Simulation summary

According to HSE06, a (001) slab of triclinic ZnIn$_2$Te$_3$Se [P1, no. 1] (outermost layer half a layer of In, subsurface 2 Te, from the bulk band edges) has a conduction band minimum below the vacuum level of 3.6 eV.